Computed values

With HISS, we obtain for Y substituting for Nb (Y<sub>Nb</sub>) in D022 Pd<sub>3</sub>Nb (I4/mmm, #139) (1 of 9 replaced) a DOS within ~0.4 eV of E<sub>F</sub> of 0.303 states/eV per atom.
With DFT-HSE06, we obtain for a neutral vacancy on the Nb sublattice (V<sub>Nb</sub>) in Al<sub>2</sub>NbTi<sub>5</sub>C<sub>4</sub> (P3m1, #156) (48-atom supercell) a DOS within ~0.4 eV of E<sub>F</sub> of 0.253 states/eV per atom.
With DFT-HSE06, we obtain for a neutral Sn vacancy (site 2 of 2) in MgSn3 (I4/mmm) (32-atom cell) a DOS within ~0.4 eV of E<sub>F</sub> of 0.458 states/eV per atom.
With r2SCAN+SOC, we obtain for LaCa<sub>4</sub>Sr<sub>2</sub> (P3m1, #156) a DOS within ~0.4 eV of E<sub>F</sub> of 1.323 states/eV per atom.
Calculations on a neutral Cu-on-Al antisite defect (Cu<sub>Al</sub>) in Al<sub>2</sub>CuTa (P4/mmm, #123) (32-atom supercell) with DFT-r2SCAN yield a DOS within ~0.4 eV of E<sub>F</sub> of 0.292 states/eV per atom.
With DFT-PBEsol, we obtain for a neutral vacancy on the Sb sublattice (V<sub>Sb</sub>) (site 1 of 3) in In<sub>4</sub>AsSb<sub>3</sub> (P3m1, #156) (32-atom supercell) a DOS within ~0.4 eV of E<sub>F</sub> of 0.156 states/eV per atom.
With DFT-PBEsol, we obtain for a neutral La-on-Al antisite defect (La<sub>Al</sub>) (next to 8 Al and 1 Fe) in Al<sub>11</sub>FeLa (P-1, #2) (26-atom supercell) a DOS within ~0.4 eV of E<sub>F</sub> of 0.503 states/eV per atom.
Calculations on U2CrN3 (Immm) with optB88-vdW yield a DOS within ~0.4 eV of E<sub>F</sub> of 1.253 states/eV per atom, a degree of spin polarisation around E<sub>F</sub> of 30.44 % and a maximum local spin moment of 1.119 μ_B.
Calculations on a neutral Sn-on-Ca antisite in Ca2AgGa6Sn (P-4m2) (30-atom cell) with DFT-PBEsol yield a DOS within ~0.4 eV of E<sub>F</sub> of 0.288 states/eV per atom.
Calculations on a neutral vacancy on the In sublattice (V<sub>In</sub>) in In<sub>2</sub>PdY<sub>6</sub> (P-62m, #189) (27-atom supercell) with DFT-PBEsol yield a DOS within ~0.4 eV of E<sub>F</sub> of 1.379 states/eV per atom.
Calculations on Al substituting for Si (Al<sub>Si</sub>) (site 3 of 3) in GaIr<sub>3</sub>Y<sub>2</sub>Si<sub>4</sub> (C222, #21) (1 of 12 replaced) with r2SCAN+rVV10 yield a DOS within ~0.4 eV of E<sub>F</sub> of 0.438 states/eV per atom.
With DFT (LDA), we obtain for a neutral Hg vacancy in HgP2 (P-3m1) (27-atom cell) a DOS within ~0.4 eV of E<sub>F</sub> of 0.052 states/eV per atom.
With DFT-r2SCAN, we obtain for Hf substituting for W (Hf<sub>W</sub>) (site 2 of 7) in W<sub>11</sub>NbTa<sub>4</sub> (P-4m2, #115) (4.55% Hf doping) a DOS within ~0.4 eV of E<sub>F</sub> of 0.534 states/eV per atom.
With DFT-HSE06, we obtain for Cu<sub>2</sub>Pd<sub>9</sub>Mg (P4/mmm, #123) a DOS within ~0.4 eV of E<sub>F</sub> of 0.645 states/eV per atom.
Calculations on Mo<sub>3</sub>TiSe<sub>8</sub> (Pmm2, #25) with rVV10 yield a DOS within ~0.4 eV of E<sub>F</sub> of 0.396 states/eV per atom.
With vdW-DF-cx, we obtain for rock-salt hafnium monocarbide (Fm-3m, #225) a DOS within ~0.4 eV of E<sub>F</sub> of 0.134 states/eV per atom.
With mTASK, we obtain for Al<sub>2</sub>Au<sub>4</sub>ScMg (R-3m, #166) a DOS within ~0.4 eV of E<sub>F</sub> of 0.346 states/eV per atom.
With DFT-PBEsol, we obtain for a neutral Au-on-Pd antisite (next to 2 Au, 6 Pd and 4 Ta) in Ta3Pd7Au2 (I4/mmm) (24-atom cell) a DOS within ~0.4 eV of E<sub>F</sub> of 0.520 states/eV per atom.
Calculations on Ni substituting for Ge (Ni<sub>Ge</sub>) in tungsten digermanide (I4/mmm, #139) (10% Ni doping) with optB86b-vdW yield a DOS within ~0.4 eV of E<sub>F</sub> of 0.425 states/eV per atom.
Calculations on Mo<sub>4</sub>WTa<sub>3</sub> (P4/mmm, #123) with r2SCAN-L yield a DOS within ~0.4 eV of E<sub>F</sub> of 0.593 states/eV per atom.
Calculations on Pd<sub>3</sub>Ca<sub>2</sub>Si (R-3m, #166) with DFT-HSE06 yield a DOS within ~0.4 eV of E<sub>F</sub> of 0.246 states/eV per atom.
Calculations on Hf substituting for Ta (Hf<sub>Ta</sub>) in IrTaSi (Pnma, #62) (1 of 8 replaced) with DFT-HSE06 yield a DOS within ~0.4 eV of E<sub>F</sub> of 0.223 states/eV per atom.
With optB88-vdW, we obtain for a neutral Sc-on-Sn antisite defect (Sc<sub>Sn</sub>) (5-fold site) in Sn<sub>3</sub>Pd<sub>4</sub>ScBa<sub>2</sub> (P-4m2, #115) (30-atom supercell) a DOS within ~0.4 eV of E<sub>F</sub> of 0.649 states/eV per atom.
With HISS, we obtain for Hf2ZrIrAu2Al3 (Amm2) a DOS within ~0.4 eV of E<sub>F</sub> of 0.375 states/eV per atom.